| compound | space group | system | functional | remark | result |
|---|---|---|---|---|---|
| a free-standing (001) film of 6 cation layers cut from tetragonal (P42/nmc) Hf0.5Zr0.5O2 | - | indexed on a 3.6 × 3.6 × 5.2 Å cell, Hf and Zr in alternate planes, with 1 × (O added as a peroxide) on each face per 26 Å² cell | one-shot HSE06 on r2SCAN+rVV10 orbitals and geometries | not checked against measurements; the k-mesh can miss a band edge | average bulk-based EA of the two surfaces 2.88 eV |
| hydroxylated α-Al2O3(0001) surface with 15.3 bridging OH groups per nm² | - | band of the bend of OH bonded to two Al (mixed with the bend of OH bonded to two Al and Hf; the 2nd highest in wavenumber of 3 such; one mode per cell) at the reacting site after the step O-H* + Hf(OMe)4 → O-Hf(OMe)3* + MeOH, slab model with a cell area of 1.4 nm² | r2SCAN+rVV10 | the product may have lower forms | relative weight of the specified vibration in the band 79 % |
| amorphous gallium-zinc oxide (1:2 Ga:Zn) | - | Zn atom (neighbours O at 1.84, 1.87 and 2.07 Å; nearest metal Zn at 2.81 Å; 2.16 Å from the defect) at an O vacancy (charge +1; the missing O was bonded to 1 Ga and 3 Zn; nearest metals Ga at 2.0 Å, Zn at 2.2 Å, Zn at 2.3 Å, Zn at 2.7 Å and Zn at 3.3 Å) | LAK on r2SCAN geometries | not checked against measurements; a learned potential made the glass; the isotropic part lacks core polarization; this form is never the stable one in HSE06 | isotropic value of the ⁶⁷Zn hyperfine A tensor -3.1 MHz; ⁶⁷Zn hyperfine coupling Axx (smallest-magnitude principal value) 0.9 MHz; ⁶⁷Zn hyperfine coupling Ayy (intermediate-magnitude principal value) -3.4 MHz; ⁶⁷Zn hyperfine principal value (largest in magnitude) -6.9 MHz |
| free pair of neutral sulfur and krypton atoms | - | lowest electronic state found, classical scattering, repulsive part of the potential, vs. center-of-mass energy | scalar-relativistic CCSD(T) | not checked against measurements | momentum transfer cross-section σmt at a collision energy of 100 eV 3.98 Å²; momentum transfer cross-section σmt at a collision energy of 300 eV 2.33 Å²; momentum transfer cross-section σmt at a collision energy of 1000 eV 1.11 Å² |
| zinc blende Al0.83Sc0.17N doped with 16.7% Lu on the cation sites | - | fully relaxed, single Al32Sc8Lu8N48 SQS | DFT (LDA) | not checked against measurements | unit-cell parameter a 4.533 Å |
| gaseous tetrakis(tert-butoxo)tin (Sn(OtBu)4) | - | O atom (bonded to C and Sn; one of 4 alike), free gas-phase molecule | RPBE ΔSCF on r2SCAN+rVV10 geometries | - | oxygen 1s ionisation energy referred to the vacuum level and calibrated against one measured line 536.29 eV; O 1s core-level shift with respect to O bound to 2 H atoms in gaseous H2O -3.61 eV |
| amorphous In-Ga-Zn oxide (In:Ga:Zn = 2:2:1) | - | Zn atom (bonded to 4 O; 2.61 Å from the defect) at interstitial H (charge +1; as a hydroxyl; nearest metals Ga at 2.3 Å, Ga at 2.5 Å, Zn at 2.6 Å, In at 2.7 Å and Zn at 3.2 Å) | HSE06 on r2SCAN geometries | such values missed their lab check; a learned potential made the glass | ⁶⁷Zn quadrupolar coupling constant C_Q -22.9 MHz |
| trigonal lithium metaniobate | - | substitutional yttrium on the niobium site (Y_Nb), optimal growth conditions for doping, Y at -8.67 eV and Nb at -7.72 eV on a chemical-potential scale where the pure elements are 0 | r2SCAN with HSE06 band edges + a polaron self-interaction correction | not checked against measurements | formation energy (charge -1, Fermi level at VBM) 5.78 eV |
| In-Ga-Zn oxide (amorphous, 5:1:6 metal atomic ratio) | - | O atom (bonded to 1 In and 3 Zn; 3.43 Å from the defect) at interstitial H (charge +1; as a hydroxyl; nearest metals Zn at 2.4 Å, Zn at 2.5 Å, In at 2.5 Å, Zn at 2.5 Å and Ga at 2.6 Å) | DFT (r2SCAN) | not checked against measurements; a learned potential made the glass; without the cell's charged background, about 0.2 eV higher per unit of positive charge; with the core hole its sign may differ | initial-state O 1s core-level binding energy shift relative to the O average in the defect-free film 0.49 eV; initial-state O 1s core-level shift (CLS) from the same atom's binding energy in the pristine structure 0.23 eV |
| amorphous indium-zinc oxide (1:3 In:Zn) | - | Zn atom (bonded to 4 O at 1.90 to 2.18 Å), defect-free, melt-quenched sample 3 | DFT (r2SCAN) | such values missed their lab check; a learned potential made the glass | ⁶⁷Zn quadrupolar coupling constant C_Q 27.9 MHz; EFG tensor asymmetry 0.38 |
| the reaction cyclo[C(CH2CH3)(SiCl3)CHCHCHCH]* → cyclo[C(CH2CH3)(SiCl2)CHCHCHCH]* + Cl* on Si-terminated IrSi(011) (axes b < a < c) | - | - | rev-vdW-DF2 | this method missed its lab check | intrinsic activation energy of the surface step, from the adsorbed reactant 2.02 eV; apparent activation barrier, referenced to the gas-phase reactant 0.17 eV |
| SiH2SiH2 adspecies on the Si termination of Mo3Si(110) | - | - | rev-vdW-DF2 | this method missed its lab check | formation energy (reference species: SiH4(g), H2(g)) -1.85 eV |
| clean gold (111) surface | - | ordered monolayer of the thiol C8H18S (R-SH → RS* + ½ H2, R = octyl) | BEEF-vdW on rev-vdW-DF2 geometries | this kind of calculation missed its lab check; without the metal adatoms that real thiolates bind; without the herringbone reconstruction | coverage Γ of lowest E per molecule (tested at 3.92, 4.58 and 5.49) 4.58 molecules/nm² |
| gaseous isobutene | - | C atom (bonded to 2 H and C), isolated molecule | r2SCAN+rVV10 | - | internuclear distance of the carbon-hydrogen bond 1.08 Å; d(C–C) 1.33 Å |
| inner-sphere complexation of [Cu(H2O)6]²⁺ with F⁻ in water to give [CuF(H2O)5]⁺ and H2O | - | - | LC-ωPBE-D3(BJ)/SMD//B3LYP-D4 with no outer waters | the same calculation in ωB97M-V/SMD missed its lab check; the method's mean absolute error on like measurements is 8.8 log units | log K for binding at 25 °C 15.3 |
| ligand exchange [Si(C2HO4)(OH)3(H2O)] + C2H2O4 → [Si(C2O4)2(H2O)2] + 2 H2O in water | - | ligand, in any protonation state: oxalate | LC-ωPBE-D3(BJ)/SMD//B3LYP-D4 with no outer waters | not checked against measurements, and ωB97M-V/SMD's mean absolute error on binding constants is 8.1 log units | base-10 logarithm of the equilibrium constant at 25 °C 2.4 |
| a Ga dangling bond (backed by two As and one O) near the interface of Al2O3 on Ga-terminated GaAs(001) | - | 0.5 Å into the GaAs from interface 2, the lower cation-terminated (001) face of GaAs against Al2O3, total charge 0, reaction: Ga• + NH3 → Ga-NH2 + H | HISS | one path at one site in one model; the released atom ends up bonded, not free; not checked against measurements | transition-state energy, ETS, with the bare neutral dangling bond and NH3 in the gas phase as the energy zero 1.20 eV; final-state energy, EFS, with the bare neutral dangling bond and NH3 in the gas phase as the energy zero 0.64 eV |
| Si(110)-H surface | - | reaction Ge2H6(g) + H* → GeH3* + GeH4(g) (exchange with a surface group; the molecule's Ge atom gives one of its own H atoms to the leaving group, and takes the surface's) at a surface Si atom, 1.25 nm² simulation cell | r2SCAN+rVV10 | not checked against measurements; a lower path may exist | Ea (relative to the adsorbed state) 1.50 eV; ΔETS with reactants at infinite separation as reference 1.27 eV; barrier for the back reaction of the adsorbed products 1.49 eV; overall kinetic barrier for reaction and desorption (largest cumulative climb between any state and a later one) 1.50 eV |
| TiO2:Sc (rutile, 2 Sc_Ti + 1 V_O in 8 f.u.) | - | -2% biaxially strained (110) film, most stable arrangement identified, orthorhombic Imm2, axes as in ideal rutile, taking a ≤ b, single-domain state at constant strain and 0 K | DFT (PBEsol) | the same calculation in r2SCAN+rVV10 missed its lab check; for one orientation of the dopants; undoped rutile TiO2 comes out much too soft | average static dielectric constant 28.7; through-thickness static relative permittivity 17.8; εs along a 26.4; static permittivity εb 26.4; static εr along c 33.2 |
| adsorbed H atom on the bare (110) surface of IrO2 | - | coverage of 0.83 nm⁻² | RPBE | the thin slab distorts | shortest H_ads–O_surf bond distance 0.97 Å |
| the gas-phase dissociative ionization e⁻ + W(OMe)3 → W(OMe)2⁺ + OCH3 + 2 e⁻ | - | - | ωB97M-V//ωB97X-D3(BJ) | not checked against measurements | minimum energy thermochemically required for the reaction at 0 K 10.24 eV |
| CH2OH* dissociation into CH2* and OH* on the Hf/N-terminated HfN(100) surface | - | - | harmonic transition-state theory on rev-vdW-DF2 | this method missed its lab check on barriers; the program warned about an electronic state | log10(kf/s⁻¹) at 200 °C 8.8; log10(kf/s⁻¹) at 300 °C 9.6; log10(kf/s⁻¹) at 400 °C 10.2; log10(k_rev/s⁻¹) at 300 °C, per site at unit coverages -1.7 |
| fcc copper | - | - | LAK | not checked against measurements | ρλ at constant λ 6.59 ×10⁻¹⁶ Ω m² |
| α-AlF3(01-12) with one added AlF3 unit | - | ligand transfer F* + Al(CH3)3 → CH3* + AlF(CH3)2, which hands CH3 to the added Al atom (originally bonded to 5 F), 1.92 nm² cell | rev-vdW-DF2//r2SCAN+rVV10 | not checked against measurements | adsorption energy before reaction (negative if bound) -1.62 eV; reaction energy ΔE = E(separated products) − E(separated reactants) -0.38 eV; reaction energy from the separated reactants to the adsorbed products, before desorption -2.25 eV; E_des(product) 1.87 eV |
| net deposition reaction TaCl5 (g) + 9⁄2 SiH3CH3 (g) -> TaSi2 (s) + 5⁄2 SiCl2 (g) + 27⁄4 H2 (g) + 9⁄2 CH3 (g) | - | - | ωB97M(2) with measured sublimation enthalpies and rev-vdW-DF2's formation energy of the solid | the same calculation in ωB97M-V missed its lab check | 298 K reaction enthalpy 11.45 eV |
| Ge4Se3S | #2 | substitutional boron on the sulfur site (B_S), ordered alloy | r2SCAN+rVV10 with HSE06 band edges | - | zero-phonon line energy E_ZPL for capture of an electron by the defect with charge -1 0.75 eV; lattice relaxation energy for electron capture by the -1 charge state 0.19 eV; ⟨ħω⟩ (e⁻ capture, initial q = -1) 25 meV; HR factor S, lower limit (e⁻ capture, charge state -1) 7.6; classical CC-diagram barrier to nonradiative electron trapping by a defect of charge -1 0.42 eV; PL FWHM (300 K, electron capture, initial charge -1) 0.24 eV |
| polar o-ZrO2 with 6.25% of the cations replaced by Ga and 1.56% of the O sites left vacant as compensation | - | (001) film, -1% biaxial strain, one Zr30Ga2O63 SQS | r2SCAN+rVV10 | - | ECN of Ga 5.1; mean bond distance of Ga to its bonded neighbours 1.962 Å; ECN of Zr 6.6; mean bond distance of Zr to its bonded neighbours 2.133 Å; ECN of O 3.3; mean bond distance of O to its bonded neighbours 2.122 Å |
| In-Ga-Zn oxide (amorphous, 1:3:2 metal atomic ratio) | - | Zn atom (bonded to 4 O; 3.98 Å from the defect) at an O vacancy (charge 0; the missing O was bonded to 1 In, 1 Ga and 2 Zn; nearest metals Ga at 1.5 Å, Zn at 1.5 Å, Zn at 2.3 Å, In at 2.7 Å and Ga at 3.4 Å) | HSE06 on r2SCAN geometries | such values missed their lab check; a learned potential made the glass | ⁶⁷Zn quadrupolar coupling constant C_Q 31.8 MHz |
| isolated slab with 8 metal-atom layers built from bulk P21/c HfO2 in the (-101) orientation | - | H2O uptake: 1 per 35 Å² per face | PBEsol on r2SCAN+rVV10 geometries | not checked against measurements | relative energy ΔE taking the bulk m-phase (P21/c) and isolated H2O at 0 K as zero 184.8 meV per cation |
| InGaZnO4 in the amorphous phase | - | Zn atom (bonded to 4 O; 3.84 Å from the defect) at an O vacancy (charge 0; the missing O was bonded to 1 Ga and 2 Zn; nearest metals Zn at 1.6 Å, Ga at 1.7 Å, Zn at 1.8 Å, Zn at 2.7 Å and Zn at 3.3 Å) | DFT (r2SCAN) | not checked against measurements; a learned potential made the glass; with the core hole its sign may differ | initial-state Zn 1s core-level binding energy shift relative to the Zn average in the defect-free film -0.06 eV; initial-state Zn 1s core-level shift (CLS) from the same atom's binding energy in the pristine structure -0.07 eV |
| In-Ga-Zn oxide (amorphous, 10:1:1 metal atomic ratio) | - | Ga atom (bonded to 4 O; to 5 O without the defect; 2.35 Å from the defect) at an O vacancy holding two H (charge +2; as one H on metal and a hydroxyl; the missing O was bonded to 2 In, 1 Ga and 1 Zn; nearest metals In at 2.1 Å, Zn at 2.2 Å, In at 2.2 Å, Ga at 2.4 Å and Ga at 3.7 Å) | LAK on r2SCAN geometries | such values missed their lab check; a learned potential made the glass | gallium-71 quadrupolar coupling C_Q 17.8 MHz |
| wz-GaN with a cation-site In concentration of 33.3% | - | (0001) layer under equibiaxial strain of -1%, one Ga32In16N48 special quasi-random cell, domain-wall-free polarity inversion through the h-BN-like layered structure | DFT (PBEsol) | not checked against measurements | polarization reversal barrier 542.2 meV per formula unit; relative energy of the reversed state (initial state = 0, dopants not redistributed) 0.1 meV per formula unit; c-axis spontaneous polarization, half the polarization change on switching 128.0 μC/cm² |